Simulation summary

| Formula | Space group | Case | Theory | Remark | Result |
|---|---|---|---|---|---|
| vacancy-ordered double perovskite cesium hexachlorohafnate | - | - | GGA-PBE | without LO-TO splitting | highest-frequency Γ mode without LO–TO splitting 315 cm^-1 |
| NaIO2H2 | Cmcm | on the lattice of NaIO2F2 | DFT-LDA | - | calculated VBM–CBM gap 2.35 eV |
| ZnMnO2 | P3m1, no. 156 | - | GGA-PBEsol | - | ΔH_f -1.34 eV atom⁻¹ |
| Al4Cu3Ag3La2 | Amm2, no. 38 | +1.6% uniaxial strain along [010], other dimensions held | r²SCAN | - | mean nearest-neighbor separation 2.714 Å; shortest Ag nearest-neighbour distance 2.669 Å; first-shell Ag bond distance (max.) 3.247 Å |